Computed values

We ran r²SCAN+rVV10 on the reaction C2H3O2* + HCl → AcOH + Cl* at a full inhibitor layer of acetic acid (bound by AcOH + OH* → C2H3O2* + H2O; 0.7 per nm²) on methylated a-SiO₂ slab modeling SiOCH, bearing 2.8 Si-CH₃ groups and 1.4 OH groups per nm² (1.45 nm² supercell) (remark: one patch of a glass that a learned potential made; the saddle covers only part of the step; the slab may have a lower form) and found that its dTS(H–O) of the bond formed in the reaction is 0.99 Å, its dTS(Cl–Si) of the bond formed in the reaction is 2.18 Å, its Cl–H separation at the saddle point for the bond that breaks is 2.03 Å, its O–Si separation at the saddle point for the bond that breaks is 2.04 Å, its lower bound on the saddle-point imaginary frequency is 62 cm-1 and its ΔE_ZPE of the transition state with respect to the isolated reactants is 0.15 eV.
When the reaction Mo(CO)3(cht·H)* + H2 → MoH(CO)3(cht·H)* + H* (with that H on an atom that held the fragment) on product state of O-H* + Mo(cht)(CO)₃ → O-Mo(CO)₃(cht·H)* on amorphous TiO₂ with 4.1 OH per nm² (1.46 nm² supercell) is calculated with r²SCAN+rVV10 (remark: one patch of a glass that a learned potential made), the dTS(H–O) of the bond formed in the reaction is 1.32 Å, the dTS(Mo–H) of the bond formed in the reaction is 1.91 Å, the interatomic H–H distance at the TS for a bond that breaks is 0.96 Å and the lower bound on the saddle-point imaginary frequency is 949 cm-1.
When the reaction Ru(CO)3(dmbd·H)* + H2 → RuH(CO)3(dmbd·H)* + H* (with that H on an atom that held the fragment) on amorphous WO3 with 4.1 OH per nm² (a model of tungsten's native oxide), carrying the product of O-H* + Ru(dmbd)(CO)3 → O-Ru(CO)3(dmbd·H)* (1.46 nm² supercell) is calculated with r²SCAN+rVV10 (remark: an unconfirmed saddle; one patch of a glass that a learned potential made), the dTS(H–O) of the bond formed in the reaction is 2.20 Å, the dTS(Ru–H) of the bond formed in the reaction is 2.69 Å, the interatomic H–H distance at the TS for a bond that breaks is 0.75 Å and the lower bound on the saddle-point imaginary frequency is 72 cm-1.